Ti2CN in R-3m, +1.6% uniaxial strain along [0001]
functional: PBEsol
unit cell dimension a: 2.996 Å
unit-cell edge length c: 29.93 Å
ρ: 5.215 g/cm^3
mean nearest-neighbour distance: 2.120 Å
minimum first-shell distance around Ti: 2.115 Å
d_max from Ti to its first coordination shell: 2.150 Å

cesium cadmium lead iodide (Cs2CdPbI6) in Fm-3m
functional: PBEsol
atomic volume: 45 Å³ per atom